Task: estimate the HSE result for cubic K3Sb (#225).
Answer: calculated smallest direct band-gap energy Eg,dir 1.47 eV
Measurements on it find a band gap of 1.4 eV (cubic, p-type).

Task: estimate the HSE result for rhombohedral LiNbF6 (#148).
Answer: calculated smallest direct band-gap energy Eg,dir 7.66 eV

Task: estimate the HSE result for tetragonal Bi2ThO4F2 (#139).
Answer: calculated smallest direct band-gap energy Eg,dir 4.43 eV

Task: estimate the r2SCAN0 result for tetragonal MgHfF6 (#123).
Answer: calculated smallest direct band-gap energy Eg,dir 8.77 eV, theoretical density 4.16 g/cm³ and E_compound − E_competing phases 91 meV per atom

Task: estimate the r2SCAN+rVV10 result for antifluorite K2ReCl6 (#225).
Answer: calculated smallest direct band-gap energy Eg,dir 1.92 eV

Task: estimate the r2SCAN+D4 result for C3N3Cl3 (C2/c).
Answer: calculated smallest direct band-gap energy Eg,dir 4.31 eV

Q: What does HSE give for Cs3SrTlSn3 (Cc)?
A: The calculated smallest direct band-gap energy Eg,dir is 0.87 eV.

Q: What does r2SCAN+rVV10 give for alpha-ScO(OH) (Pnma)?
A: The calculated smallest direct band-gap energy Eg,dir is 5.28 eV.

Task: estimate the HSE result for monoclinic Cs3As7 (#4).
Answer: calculated smallest direct band-gap energy Eg,dir 2.12 eV

Task: estimate the HSE result for Cs2AgNiF6 (P4/mmm).
Answer: calculated smallest direct band-gap energy Eg,dir 1.11 eV and theoretical density 5.46 g/cm³

Q: What does HSE give for hexagonal CaCuBi (#186)?
A: The calculated smallest direct band-gap energy Eg,dir is 0.28 eV and the theoretical density is 6.90 g/cm³.

Q: What does HSE give for defect chalcopyrite CdAl2Te4 (#82)?
A: The calculated smallest direct band-gap energy Eg,dir is 2.58 eV.

Q: What does r²SCAN give for RbCuCN2 (P63/mmc) (no spin)?
A: The calculated smallest direct band-gap energy Eg,dir is 2.34 eV.

Task: estimate the HSE result for AgGaP2Se6 (P-31c).
Answer: calculated smallest direct band-gap energy Eg,dir 1.42 eV
In the lab, AgGaP2Se6 (α, orthorhombic, Pbca) shows a band gap of 2.6 eV.

Task: estimate the r2SCANh result for monoclinic HfW2O8 (#15).
Answer: calculated smallest direct band-gap energy Eg,dir 4.62 eV, calculated E_gap with SO coupling 4.49 eV, theoretical density 7.84 g/cm³ and E_compound − E_competing phases 25 meV per atom

Task: estimate the HSEsol result for monoclinic Cs2Be3TeSe3 (#9).
Answer: calculated smallest direct band-gap energy Eg,dir 3.26 eV, calculated E_gap with SO coupling 2.98 eV, theoretical density 4.78 g/cm³ and E_compound − E_competing phases 27 meV per atom

Task: estimate the GGA-PBE result for triclinic CaZrGeO5 (#2).
Answer: calculated smallest direct band-gap energy Eg,dir 3.75 eV

Task: estimate the r2SCAN+rVV10 result for monoclinic InSiI5 (#11).
Answer: calculated smallest direct band-gap energy Eg,dir 1.16 eV

Q: What does HSE give for rhombohedral Li2LuYTe4 (#166)?
A: The calculated smallest direct band-gap energy Eg,dir is 2.65 eV and the theoretical density is 5.80 g/cm³.

Q: What does r2SCANh give for rhombohedral CaCdSe2 (#166)?
A: The calculated smallest direct band-gap energy Eg,dir is 2.90 eV, the theoretical density is 5.27 g/cm³ and the E_compound − E_competing phases is 80 meV per atom.

Task: estimate the r²SCAN result for orthorhombic MgAl2O4 (#51).
Answer: calculated smallest direct band-gap energy Eg,dir 5.51 eV

Q: What does r²SCAN give for monoclinic NaSiBO4 (#7) (NSP calculation)?
A: The calculated smallest direct band-gap energy Eg,dir is 6.40 eV.

Task: estimate the HSE result for rhombohedral Ag2PbWO6 (#146).
Answer: calculated smallest direct band-gap energy Eg,dir 1.37 eV

Task: estimate the HSE result for rhombohedral BaCd(CO3)2 (#148).
Answer: calculated smallest direct band-gap energy Eg,dir 5.70 eV